Simulation summary

[transition-state theory on r²SCAN+rVV10] amorphous HfO2 with 6.7 OH/nm², trimethylgallium adsorbed on a full inhibitor layer of butanethiol (bound by BuSH + OH* → C4H9S* + H2O; 3.3 per nm²), less one molecule per cell,, 1.19 nm² cell, gas at 10 Pa (remark: not checked against measurements; one patch of a glass that a learned potential made; with estimated vibrations): log10 of the equilibrium fractional coverage by the intact molecule at 250 °C, ignoring reactions = -5.5